{"compound": "In2B2PSb3", "space_group": "P3m1", "method": "PET-OMAD-S (machine-learned potential)", "second-order elastic constant C44 [GPa]": 26.61}
{"compound": "ZrTaAlC", "space_group": "P-3m1", "method": "PET-OMat-S (machine-learned potential)", "second-order elastic constant C44 [GPa]": 106.7}
{"compound": "TiRuTe", "space_group": "F-43m", "system": "at the lattice parameters of TiFeTe", "method": "DFT (r2SCAN)", "second-order elastic constant C44 [GPa]": 74.21, "Voigt-Reuss-Hill Poisson ratio ν_VRH": 0.373, "polycrystalline longitudinal elastic wave velocity vl [km/s]": 6.345, "polycrystalline transverse sound velocity [km/s]": 2.858, "elastic Debye temperature θD [K]": 375.8}
{"compound": "HfZrGe2O8", "space_group": "I-4", "method": "SevenNet-0 (machine-learned potential)", "second-order elastic constant C44 [GPa]": 66.24, "Voigt-Reuss-Hill Poisson ratio ν_VRH": 0.331, "polycrystalline longitudinal elastic wave velocity vl [km/s]": 6.688, "polycrystalline transverse sound velocity [km/s]": 3.365, "elastic Debye temperature θD [K]": 510.0}